First-principles data

transition-state theory on r²SCAN+rVV10 gives Mo(CO)6 adsorbed on a full inhibitor layer of 2,2,6,6-tetramethyl-3,5-heptanedione (enol) (bound by Hthd + OH* → C11H19O2* + H2O; 1.4 per nm²), less one molecule per cell, on amorphous SiO2 with 4.1 OH per nm² (1.45 nm² cell) (remark: not checked against measurements; one patch of a glass that a learned potential made; the slab has a lower form; with estimated vibrations) an Arrhenius activation energy of molecular desorption at 250 °C of 0.73 eV, a log10 of the pre-exponential factor for molecular desorption in s⁻¹ at 250 °C of 16.4, a log10[k_des,mol (s⁻¹)] at 150 °C of 7.7, a log10[k_des,mol (s⁻¹)] at 250 °C of 9.4 and a log10[k_des,mol (s⁻¹)] at 350 °C of 10.5.